Computed values

formula	symmetry	system	method	remark	result
VCoGe	Pnma	-	HSE06	doubtful: the average over energy may be far from the value at the Fermi level itself, and can even change the other way	density of states within about 0.4 eV of the Fermi level 0.312 states/eV per atom
CuGe<sub>2</sub>Sb<sub>3</sub>	Cc	under 1 GPa pressure	WC	-	density of states within about 0.4 eV of the Fermi level 0.169 states/eV per atom
Ru<sub>7</sub>Ge<sub>3</sub>Si	P-6m2	-	HSE06	-	density of states within about 0.4 eV of the Fermi level 0.431 states/eV per atom; spin polarisation near the Fermi level 5.65 %; largest spin moment on one atom 1.614 μB
CuGeO<sub>3</sub>	P2<sub>1</sub>/c	(001) plane strained biaxially by +3%	PBEsol	-	density of states within about 0.4 eV of the Fermi level 0.479 states/eV per atom; energy relative to the unstrained cell 10.72 meV/atom; mean in-plane stress, positive in tension 5.465 GPa
Ba<sub>3</sub>SrRh<sub>2</sub>O<sub>9</sub>	P-3m1	under 3 GPa pressure	r2SCAN	-	density of states within about 0.4 eV of the Fermi level 0.323 states/eV per atom; spin polarisation near the Fermi level -91.87 %; largest spin moment on one atom 1.109 μB
Ir<sub>4</sub>Pt<sub>6</sub>Ni<sub>2</sub>CuAu<sub>3</sub>	P1	in the Co<sub>4</sub>Pt<sub>6</sub>Ni<sub>2</sub>CuAu<sub>3</sub> lattice	r2SCAN	-	density of states within about 0.4 eV of the Fermi level 1.014 states/eV per atom
Pu<sub>4</sub>YCo<sub>3</sub>	I4/mcm	-	PBEsol	doubtful	density of states within about 0.4 eV of the Fermi level 2.729 states/eV per atom; spin polarisation near the Fermi level 69.62 %; largest spin moment on one atom 4.469 μB
HfTiNb<sub>2</sub>Se<sub>2</sub>Te<sub>6</sub>	P1	-	r²SCAN+D3(BJ)	-	density of states within about 0.4 eV of the Fermi level 0.547 states/eV per atom